When helium (He) in Im-3m, #229 (1.5 GPa) is calculated with HSE06+D3, the calculated direct gap Eg,dir is 21.76 eV. When Sr3MoO6 in C2/m (-1.5% uniaxial strain along [010]) is calculated with DFT-HSE06, the calculated direct gap Eg,dir is 3.889 eV, the energy difference ΔE with respect to the unstrained lattice is 1.413 meV per atom and the uniaxial stress (tension positive) is -1.936 GPa. When C3H20Cl2N2O5Pt in P-1 (at 1 GPa) is calculated with HSE06+D3(BJ), the calculated direct gap Eg,dir is 3.762 eV. When the strontium tin titanium oxide SrSnTi2O6 in R3, #146 (4 GPa) is calculated with DFT-PBEsol, the calculated direct gap Eg,dir is 1.996 eV. When Cs2TaOBr5 in I4mm, #107 (at the lattice parameters of Cs2TaOCl5) is calculated with TASK, the calculated direct gap Eg,dir is 2.836 eV. We ran DFT-HSE06 on NaSrTiBiO6 in F-43m (on the lattice of NaSrZrBiO6) and found that its calculated direct gap Eg,dir is 1.673 eV. When KIn3As2Se2 in P-4m2, #115 is calculated with DFT-HSE06, the calculated direct gap Eg,dir is 1.109 eV. When BiZnPTe in R-3m, #166 is calculated with HSE06+D3, the calculated direct gap Eg,dir is 0.998 eV.